Calculated properties

PBEsol gives Al3Mg4AgBa2 (space group P-4m2) (remark: without LO-TO splitting) a highest zone-center phonon frequency of 289 cm⁻¹.